Simulation summary

a-InGaZnO$_{4}$, O atom (bonded to 2 In and 1 Ga; 3.15 Å from the defect) at an O vacancy (charge 0; the missing O was bonded to 2 In and 1 Ga; nearest metals In at 1.4 Å, Ga at 1.7 Å, In at 2.2 Å, Ga at 3.7 Å and Ga at 3.7 Å) | r²SCAN (remark: such values missed their lab check; a learned potential made the glass) | quadrupole coupling C_Q of ¹⁷O 2.49 MHz | field-gradient asymmetry η 0.14